DFT results

Compound  Space group  System  Theory  Result
La3Ru2Ge3  C2/m, #12  +1% biaxial strain in the (010) plane  r²SCAN  longest distance from Ge to its first shell of neighbours 3.783 Å; strain normal to the (010) plane -0.324 %
NbNi  P4/mmm, #123  -  LDA  density of states within about 0.2 eV of the Fermi level 0.936 states/eV per atom; mean Fermi velocity 4.319 10⁵ m/s
IrCo3Ag  R3m, #160  -  r²SCAN  net moment 1.29 μB per atom
CaZrTeO6  P312, #149  -  GGA-PBEsol  elastic constant C33 100.9 GPa; elastic constant C44 40.16 GPa; Poisson's ratio (Hill average) 0.297; longitudinal speed of sound in a polycrystal 5.819 km/s; transverse speed of sound in a polycrystal 3.129 km/s; elastic Debye temperature 435.0 K